r2SCAN+rVV10 run on Li4IBrCl2 (Pmn21) finished: avg. Bader charge (Li) = 0.90 e, avg. Bader charge (I) = -0.86 e, avg. Bader charge (Br) = -0.90 e, avg. Bader charge (Cl) = -0.92 e
DFT-r2SCAN run on TiTa2Ir3 (Cmmm) finished: real dielectric function ε_1(633 nm) = 14, dielectric loss factor ε″ at 633 nm wavelength = 19
DFT-r2SCAN run on AgAuBi (F-43m) finished: density of states at the Fermi energy including spin-orbit interaction = 0.36 per eV per atom
r2SCAN shifted to the HSE06 gap run on AgIrF5 (C2/c) finished: calculated absorption threshold measured from the band-gap energy = 0.06 eV, photon energy hν at the 10 per micron onset of direct absorption = 2.18 eV, ideal solar cell efficiency for a 0.5 μm thick absorber with direct absorption only = 20.1 %